First-principles data

- InGaZnO4 with an amorphous structure, Ga atom (bonded to 5 O; 3.47 Å from the defect) at an O vacancy (charge +2; the missing O was bonded to 1 In, 2 Ga and 1 Zn; nearest metals Ga at 2.2 Å, Ga at 2.2 Å, In at 2.3 Å, Zn at 2.7 Å and In at 3.3 Å): HSE06 on r2SCAN geometries (remark: such values missed their lab check; a learned potential made the glass; the sign means little, as η is near 1) gallium-71 quadrupolar coupling C_Q 9.5 MHz